First-principles data

| Formula | System | Method | Minimum Ir–Ir distance within the cluster [Å] | Shortest bond length to surface O [Å] | sum of the Bader charges of the cluster atoms [e] | Σm_Hirshfeld over the cluster atoms (spin only) [μB] | E_adh (vs. isolated cluster at its as-adsorbed geometry, positive if bound) [eV] |
|---|---|---|---|---|---|---|---|
| 4-atom Ir cluster on the bare m-ZrO₂(1̄11) surface | minimum-energy surface-parallel geometry | r2SCAN+rVV10 | 2.33 | 2.00 | 0.01 | 1.9 | 6.14 |